{"compound": "hexagonal NbN(10-10) on a RhSi(100) substrate", "method": "r2SCAN+rVV10", "ideal work of separation [J m-2]": 2.09, "shortest distance across the interface [Å]": 1.80, "work function of the film minus that of the substrate [eV]": 0.869}
{"compound": "P4/mmm BaNb4O6(001) on I41/amd Mo2N(001)", "method": "r2SCAN+rVV10", "ideal work of separation [J m-2]": 3.23, "shortest distance across the interface [Å]": 2.10, "work function of the film minus that of the substrate [eV]": -0.409}
{"compound": "R-3m SrSn2As2(0001) on R-3 ZnSnF6(01-12)", "method": "r2SCAN+rVV10", "remark": "this method failed a lab check: work of separation", "ideal work of separation [J m-2]": 0.305}
{"compound": "Cs(110) on an AlN(11-20) substrate", "method": "r2SCAN+rVV10", "remark": "this method failed a lab check: work of separation", "ideal work of separation [J m-2]": 0.402}